Simulation summary

At the r2SCAN+rVV10 level, Li6YSb3 (R-3m) shows a magnetic moment of 0.00 Bohr magnetons per atom. At the r2SCAN level, monoclinic HfYF<sub>7</sub> (P2<sub>1</sub>/m) shows a magnetic moment of 0.00 Bohr magnetons per atom. At the r2SCAN+rVV10 level, orthorhombic InAu<sub>3</sub>Se<sub>4</sub> (Ibam) shows a magnetic moment of 0.00 Bohr magnetons per atom. According to PBE, hexagonal GaZrPt<sub>2</sub> (P6<sub>3</sub>/mmc) has a magnetic moment of 0.00 Bohr magnetons per atom. At the r2SCAN level, monoclinic MgCa<sub>3</sub>B<sub>16</sub>O<sub>28</sub> (Pm) shows a magnetic moment of 0.00 Bohr magnetons per atom. At the r2SCAN level, orthorhombic Cu<sub>4</sub>K<sub>5</sub>O<sub>9</sub> (Immm) shows a magnetic moment of 0.00 Bohr magnetons per atom. At the r2SCAN level, orthorhombic AlIr<sub>2</sub>Sc<sub>6</sub> (Immm) shows a magnetic moment of 0.00 Bohr magnetons per atom. According to PBE, hexagonal WScC<sub>2</sub> (P6<sub>3</sub>/mmc) has a magnetic moment of 0.00 Bohr magnetons per atom. According to HSE06, Sr3Ni2O6 (R-3c) has a magnetic moment of 0.00 Bohr magnetons per atom. At the PBE level, triclinic RuNi<sub>3</sub>LaB<sub>4</sub> (P-1) shows a magnetic moment of 0.00 Bohr magnetons per atom. According to r2SCAN, YFe2Co (R-3m) has a magnetic moment of 1.49 Bohr magnetons per atom. According to r2SCAN+rVV10, tetragonal Pd<sub>2</sub>CsSb<sub>2</sub> (I4/mmm) has a magnetic moment of 0.00 Bohr magnetons per atom.